Computed values

RPBE//rev-vdW-DF2 run on reaction Ru(Cp)* + H* → Ru* + CpH* on Al/Ru-terminated RuAl(110) (remark: only an estimate, as no saddle converged) finished: Ea relative to separately adsorbed reactants = 2.90 eV
PBEsol ΔSCF on r²SCAN+rVV10 geometries run on amorphous HfO2 with 6.7 OH groups/nm², S atom (bonded to O and 2 Cl) of intact adsorbed SOCl2, surface coverage 0.84 nm⁻² (remark: not checked against measurements; one small patch, and a learned potential made the glass; at best metastable, as a reacted form is lower; less sure, as electrons probably drifted into a level that the hole pulls down) finished: shift in sulfur 2p3/2 binding energy from that of sulfur bonded to O and 2 Cl in SOCl2 vapour = -2.16 eV
LAK on r²SCAN geometries run on GaAlAs2 (P-4m2) at a substitutional Si doping level of 1.4×10²¹/cm³ (6.25% of As positions), ordered alloy supercell, periodic charge-neutral doping, pristine r2SCAN lattice constants, SOC not included (remark: not checked against measurements) finished: host-core-aligned shift of the valence band maximum (VBM) with doping = 0.215 eV, retained spectral weight at the valence band maximum (VBM) = 91 %, Si character at the top of the valence band = 8.8 %, CBM energy of the doped crystal relative to the pristine CBM, after alignment at the host cores = 0.118 eV, spectral weight retained by the conduction band edge = 98 %, fraction of the conduction band edge state on silicon = 1.7 %
rev-vdW-DF2//r²SCAN+rVV10 run on β-ZrF4(100) with one extra ZrF4 unit, reaction Zr* + F* + Htfac(g) → Zr(tfac)* + HF(g) (tfac = trifluoroacetylacetonate) at the added Zr atom (originally bonded to 6 F), 1.54 nm² supercell (remark: not checked against measurements) finished: ΔE_rxn for the ligand-uptake step = -0.54 eV